Relaxed structures from a DFT study of the reaction O-Ta(NMe2)4* + NH3 → O-Ta(NH2)(NMe2)3* + HNMe2 (co-reactant's ligand exchange; following O-H* + Ta(NMe2)5 → O-Ta(NMe2)4* + HNMe2; the grafted Ta is bonded to one O of the surface) on α-cristobalite SiO2(101) with 4.9 single silanols per nm²

They can include metastable forms and reference structures, such as a clean host or a free molecule. Learned potentials proposed many of the starting structures, and made any amorphous part.

A slab (C8H42N5O64Si32Ta), relaxed in r2SCAN+rVV10 with the first 40 atoms held:
152
Lattice="12.8567 0 0 -2.0524 12.6918 0 0 0 27.5" pbc="T T F"
H 7.08 2.814 6
H 3.353 5.987 6
H -0.375 9.16 6
H 8.755 12.333 6
H 1.73 0.184 6.474
H 10.859 3.357 6.474
H 7.132 6.53 6.474
H 3.405 9.703 6.474
O 5.86 1.102 7.332
O 2.133 4.275 7.332
O 11.262 7.448 7.332
O 7.535 10.621 7.332
Si 6.589 2.542 7.355
Si 2.862 5.715 7.355
Si -0.866 8.888 7.355
Si 8.264 12.061 7.355
Si 2.254 0.294 7.843
O 9.266 0.518 7.774
Si 11.383 3.467 7.843
O 5.539 3.691 7.774
Si 7.656 6.64 7.843
O 1.812 6.864 7.774
Si 3.929 9.813 7.843
O 10.942 10.037 7.774
O 0 2.816 7.898
O 9.129 5.989 7.898
O 5.402 9.162 7.898
O 1.675 12.335 7.898
Si 5.232 0.017 8.345
O 2.383 1.84 8.29
Si 1.505 3.19 8.345
O 11.512 5.013 8.29
Si 10.634 6.363 8.345
O 7.785 8.186 8.29
Si 6.907 9.536 8.345
O 4.058 11.358 8.29
O 7.806 2.577 8.414
O 4.078 5.75 8.414
O 0.351 8.923 8.414
O 9.48 12.096 8.414
Si 9.107 1.722 8.843
Si 10.776 11.237 8.85
O 10.405 2.681 8.863
Si 5.376 4.886 8.852
O 6.677 5.847 8.867
Si 1.653 8.072 8.869
O 2.963 9.013 8.859
O -0.779 12.193 8.864
O 5.302 0.674 9.805
O 1.528 3.822 9.832
O 10.648 6.988 9.833
O 6.888 10.165 9.836
O 8.932 1.137 10.336
O 5.185 4.263 10.332
O 10.529 10.658 10.336
O 1.486 7.585 10.407
O 1.765 11.653 11.117
Si 4.57 0.384 11.212
O -0.017 2.223 11.24
Si 0.85 3.593 11.273
O 9.104 5.39 11.253
Si 9.952 6.771 11.264
O 5.453 8.529 11.31
Si 6.225 9.955 11.289
O 3.531 1.602 11.461
O -0.106 4.853 11.604
O 8.968 8.008 11.592
O 5.219 11.157 11.655
Si 11.061 10.89 11.85
Si 9.373 1.389 11.867
Si 5.592 4.467 11.883
Si 1.885 7.851 11.966
O -0.334 10.278 12.031
O 10.828 0.777 12.189
O 9.489 2.964 12.214
O 7.08 3.918 12.201
O 5.655 6.044 12.211
O -1.703 12.465 12.194
O 3.344 7.219 12.291
O 5.714 0.457 12.359
Si 12.386 1.144 12.366
O 1.982 3.513 12.426
Si 8.628 4.318 12.377
O 11.09 6.75 12.415
Si 4.923 7.462 12.412
O 1.986 9.389 12.416
O 7.412 9.984 12.396
Si 1.168 10.822 12.416
Si 3.304 2.605 12.708
Si 8.744 9.139 12.726
O 8.299 0.645 12.806
O 4.549 3.655 12.819
Si -0.394 5.957 12.751
O 10.01 10.13 12.841
Si 4.981 12.315 12.77
O 0.812 7.021 12.867
O 1.285 11.722 13.701
H 3.167 0.729 13.931
O -0.199 1.775 13.851
O 8.89 4.962 13.86
O 5.339 8.007 13.904
O 3.055 1.724 14.047
H 6.3 7.979 14.047
H 0.723 1.704 14.142
H 9.82 4.969 14.129
O -0.713 5.2 14.166
O 8.387 8.407 14.157
O 4.808 11.692 14.239
H -0.332 4.322 14.277
H 8.836 7.571 14.326
H 7.163 1.85 14.533
H 7.332 11.279 14.599
H 10.425 -0.001 14.672
H 5.527 2.499 14.743
H 3.341 9.389 14.798
H 2.426 11.493 14.96
C 6.449 2.233 15.261
H 1.652 9.381 15.298
H 5.399 9.407 15.305
C 7.776 12.004 15.279
C 2.666 9.646 15.61
H 6.875 3.145 15.698
H 9.873 1.833 15.797
N 2.745 11.096 15.88
N 8.803 0.04 16.018
H 8.469 11.485 15.958
H 6.702 9.908 16.145
N 5.685 9.903 16.151
Ta 4.857 12.119 16.157
N 6.182 1.249 16.313
H 0.702 11.135 16.403
H 2.918 9.061 16.497
C 9.374 1.252 16.583
C 1.658 11.498 16.792
H 1.614 12.583 16.841
H 4.406 2.193 16.92
H 5.404 9.329 16.938
H 8.601 1.874 17.032
H 10.128 1.024 17.348
C 5.353 1.841 17.347
H 5.857 2.712 17.786
H 1.816 11.1 17.794
H 5.145 1.118 18.133
H 3.627 9.9 18.145
N 4.66 11.732 18.137
H 7.728 0.824 18.63
C 4.172 10.558 18.819
C 5.362 12.58 19.089
H 4.997 9.983 19.272
H 6.257 12.082 19.489
H 3.492 10.825 19.64
H 6.765 0.134 19.941

A slab (C8H39N4O64Si32Ta), relaxed in r2SCAN+rVV10 with the first 40 atoms held:
148
Lattice="12.8567 0 0 -2.0524 12.6918 0 0 0 27.5" pbc="T T F"
H 7.08 2.814 6
H 3.353 5.987 6
H -0.375 9.16 6
H 8.755 12.333 6
H 1.73 0.184 6.474
H 10.859 3.357 6.474
H 7.132 6.53 6.474
H 3.405 9.703 6.474
O 5.86 1.102 7.332
O 2.133 4.275 7.332
O 11.262 7.448 7.332
O 7.535 10.621 7.332
Si 6.589 2.542 7.355
Si 2.862 5.715 7.355
Si -0.866 8.888 7.355
Si 8.264 12.061 7.355
Si 2.254 0.294 7.843
O 9.266 0.518 7.774
Si 11.383 3.467 7.843
O 5.539 3.691 7.774
Si 7.656 6.64 7.843
O 1.812 6.864 7.774
Si 3.929 9.813 7.843
O 10.942 10.037 7.774
O 0 2.816 7.898
O 9.129 5.989 7.898
O 5.402 9.162 7.898
O 1.675 12.335 7.898
Si 5.232 0.017 8.345
O 2.383 1.84 8.29
Si 1.505 3.19 8.345
O 11.512 5.013 8.29
Si 10.634 6.363 8.345
O 7.785 8.186 8.29
Si 6.907 9.536 8.345
O 4.058 11.358 8.29
O 7.806 2.577 8.414
O 4.078 5.75 8.414
O 0.351 8.923 8.414
O 9.48 12.096 8.414
Si 9.106 1.72 8.851
O 10.407 2.677 8.863
Si 5.377 4.888 8.851
O 6.678 5.847 8.865
Si 1.651 8.069 8.861
O 2.957 9.017 8.863
Si 10.778 11.239 8.852
O -0.775 12.192 8.865
O 5.287 0.657 9.819
O 1.524 3.836 9.821
O 10.677 7 9.822
O 6.884 10.158 9.839
O 5.184 4.278 10.337
O 10.556 10.677 10.349
O 8.928 1.153 10.351
O 1.456 7.552 10.384
O 0.049 2.176 11.23
O 9.137 5.377 11.206
Si 9.966 6.77 11.242
O 1.782 11.658 11.199
Si 4.605 0.392 11.251
Si 0.845 3.587 11.256
O 5.448 8.543 11.339
Si 6.241 9.959 11.308
O 3.549 1.591 11.527
O 8.974 8.003 11.541
O -0.16 4.805 11.592
O 5.259 11.183 11.671
Si 9.38 1.394 11.886
Si 5.627 4.495 11.878
Si 1.899 7.747 11.934
Si 11.053 10.882 11.877
O -0.325 10.28 12.066
O 10.845 0.78 12.169
O 9.515 2.972 12.231
O 7.109 3.917 12.167
O 5.718 6.065 12.218
O 3.361 7.117 12.185
O -1.695 12.447 12.267
O 5.731 0.444 12.404
Si 12.397 1.141 12.378
O 2.005 3.581 12.384
Si 8.655 4.33 12.351
O 11.1 6.754 12.397
Si 4.918 7.454 12.42
O 2.009 9.297 12.388
O 7.44 9.963 12.4
Si 1.203 10.701 12.382
Si 3.313 2.679 12.7
Si -0.416 5.916 12.743
Si 8.754 9.087 12.726
O 8.314 0.665 12.841
O 4.581 3.685 12.82
O 0.829 6.938 12.849
O 10.024 10.084 12.842
Si 5.018 12.306 12.83
O -0.206 1.837 13.836
O 8.898 5.028 13.812
O 1.313 11.547 13.761
O 5.149 7.992 13.933
H 3.144 0.914 14.04
H 0.713 1.804 14.142
O 2.969 1.87 14.078
H 9.815 5.005 14.123
O 8.45 8.293 14.117
O -0.758 5.166 14.152
H 8.728 7.369 14.163
H 6.065 8.11 14.215
H -0.423 4.268 14.26
O 4.82 11.656 14.267
H 1.996 11.411 14.484
H 5.714 2.809 14.819
H 8.208 2.609 14.906
H 6.38 10.149 14.864
H 3.716 9.481 15.143
H 1.963 9.321 15.27
H 7.924 10.669 15.55
C 8.114 2.048 15.841
C 5.71 2.315 15.795
C 2.859 9.698 15.78
C 6.92 10.298 15.792
H 8.921 1.315 15.881
N 6.821 1.392 15.912
H 4.755 1.795 15.898
N 2.746 11.138 16.037
Ta 4.526 12.169 16.198
H 7.048 9.334 16.3
H 0.653 11.17 16.267
H 5.757 3.092 16.571
H 8.237 2.758 16.671
H 2.959 9.129 16.715
N 6.218 11.241 16.652
C 1.557 11.429 16.831
H 1.51 12.49 17.08
H 7.997 11.756 17.643
H 1.538 10.856 17.765
C 6.978 11.422 17.88
N 4.138 12.511 18.158
H 6.563 1.878 18.306
H 7.068 10.476 18.431
H 3.764 10.461 18.485
H 6.516 12.164 18.526
C 6.302 1.034 18.938
C 3.854 11.395 19.044
H 5.36 1.261 19.458
H 2.926 11.551 19.609
H 7.074 0.936 19.717
H 4.662 11.266 19.779

A slab (C6H35N4O64Si32Ta), relaxed in r2SCAN+rVV10 with the first 40 atoms held:
142
Lattice="12.8567 0 0 -2.0524 12.6918 0 0 0 27.5" pbc="T T F"
H 7.08 2.814 6
H 3.353 5.987 6
H -0.375 9.16 6
H 8.755 12.333 6
H 1.73 0.184 6.474
H 10.859 3.357 6.474
H 7.132 6.53 6.474
H 3.405 9.703 6.474
O 5.86 1.102 7.332
O 2.133 4.275 7.332
O 11.262 7.448 7.332
O 7.535 10.621 7.332
Si 6.589 2.542 7.355
Si 2.862 5.715 7.355
Si -0.866 8.888 7.355
Si 8.264 12.061 7.355
Si 2.254 0.294 7.843
O 9.266 0.518 7.774
Si 11.383 3.467 7.843
O 5.539 3.691 7.774
Si 7.656 6.64 7.843
O 1.812 6.864 7.774
Si 3.929 9.813 7.843
O 10.942 10.037 7.774
O 0 2.816 7.898
O 9.129 5.989 7.898
O 5.402 9.162 7.898
O 1.675 12.335 7.898
Si 5.232 0.017 8.345
O 2.383 1.84 8.29
Si 1.505 3.19 8.345
O 11.512 5.013 8.29
Si 10.634 6.363 8.345
O 7.785 8.186 8.29
Si 6.907 9.536 8.345
O 4.058 11.358 8.29
O 7.806 2.577 8.414
O 4.078 5.75 8.414
O 0.351 8.923 8.414
O 9.48 12.096 8.414
Si 9.108 1.721 8.848
Si 10.778 11.238 8.849
O 10.409 2.677 8.864
Si 5.376 4.893 8.86
O 6.681 5.845 8.865
Si 1.644 8.066 8.854
O 2.955 9.012 8.865
O -0.773 12.192 8.864
O 5.253 0.618 9.845
O 1.545 3.854 9.81
O 10.665 7.003 9.822
O 6.95 10.137 9.842
O 8.937 1.15 10.349
O 10.559 10.671 10.341
O 5.188 4.341 10.373
O 1.382 7.52 10.351
O 0.167 2.116 11.198
Si 0.894 3.561 11.247
O 9.217 5.331 11.23
Si 4.658 0.341 11.317
Si 10.01 6.745 11.267
O 5.5 8.486 11.294
Si 6.318 9.886 11.302
O 1.87 11.598 11.356
O -0.167 4.717 11.609
O 8.996 7.946 11.62
O 5.318 11.11 11.632
O 3.614 1.525 11.681
Si 9.452 1.363 11.867
Si 5.663 4.516 11.915
O 3.389 6.999 11.94
Si 1.915 7.648 11.874
Si -1.749 10.846 11.854
O -0.288 10.187 11.982
O 10.93 0.76 12.093
O 7.147 3.917 12.13
Si 12.482 1.098 12.342
O 9.541 2.927 12.263
O -1.605 12.407 12.258
O 5.851 0.397 12.416
O 2.072 3.593 12.353
Si 8.693 4.298 12.366
O 5.742 6.066 12.367
O 11.177 6.735 12.384
Si 4.883 7.436 12.368
O 2.055 9.18 12.373
O 7.474 9.885 12.433
Si 1.216 10.569 12.441
O 8.436 0.572 12.836
Si 3.356 2.703 12.759
Si -0.381 5.85 12.75
O 0.91 6.815 12.836
Si 8.828 9.062 12.787
O 10.066 10.097 12.832
Si 5.136 12.228 12.788
O 4.647 3.672 12.859
O -0.169 1.808 13.802
O 8.881 4.975 13.838
O 4.953 8.062 13.863
O 1.158 11.215 13.91
H 4.757 8.998 13.981
H 0.744 1.813 14.127
H 9.795 5.075 14.141
O 2.936 2.034 14.192
O -0.74 5.12 14.164
O 8.739 8.366 14.245
O 4.967 11.527 14.216
H 3.199 1.117 14.338
H -0.452 4.205 14.26
H 8.389 7.47 14.282
H 5.186 0.507 14.469
H 1.895 11.599 14.453
H 8.502 2.412 14.951
H 6.922 10.332 15.225
H 10.249 0.674 15.328
N 5.017 0.057 15.366
H 6.332 8.749 15.718
H 6.933 2.24 15.753
C 8.01 2.094 15.876
H 4.515 0.711 15.956
C 6.605 9.742 16.085
Ta 4.81 12.106 16.124
N 8.32 0.702 16.177
C 9.746 0.458 16.28
H 7.89 12.112 16.548
H 8.347 2.75 16.688
H 7.464 9.631 16.758
N 5.49 10.374 16.789
H 10.191 1.102 17.049
H 4.611 8.569 17.432
H 1.905 11.932 17.454
C 4.989 9.514 17.843
N 3.897 12.462 17.883
C 2.508 12.327 18.27
H 4.184 10.006 18.384
H 5.793 9.268 18.549
H 4.136 0.599 18.588
H 7.806 0.254 18.758
C 6.762 0.119 19.039
H 2.406 11.642 19.122
H 6.406 1.051 19.5
H 4.663 12.026 19.807
